Nb2Ru3Cd (P-3m1, No. 164) / r²SCAN / volume per atom 15.8 Å³/atom
ordered Sr0.25Ca0.75O (Cmmm, No. 65) / HSE06 / volume per atom 14.6 Å³/atom
CeCo9Ge4 (I4/mcm, No. 140) / r²SCAN / volume per atom 13.2 Å³/atom
LiVSiO4 (Pnma, No. 62) / r2SCAN+U / volume per atom 9.9 Å³/atom